{"formula": "SrAlSn", "sg": "P-6m2", "xc": "PBEsol", "density of states within about 0.2 eV of the Fermi level [states/eV per atom]": 0.382, "mean Fermi velocity [10⁵ m/s]": 6.544, "shear modulus (Hill average) [GPa]": 30.04, "Young's modulus (Hill average) [GPa]": 73.11, "elastic constant C11 [GPa]": 103.4, "elastic constant C12 [GPa]": 43.41}
{"formula": "Cu6Ir3Pt", "sg": "P-6m2", "xc": "PBEsol", "density of states within about 0.2 eV of the Fermi level [states/eV per atom]": 0.946}
{"formula": "AgIn₃", "sg": "Cmmm, no. 65", "xc": "PBEsol", "density of states within about 0.2 eV of the Fermi level [states/eV per atom]": 0.388, "mean Fermi velocity [10⁵ m/s]": 11.51}
{"formula": "L12 Pt₃Sn", "sg": "Pm-3m, no. 221", "xc": "PBEsol", "density of states within about 0.2 eV of the Fermi level [states/eV per atom]": 0.293, "mean Fermi velocity [10⁵ m/s]": 3.114}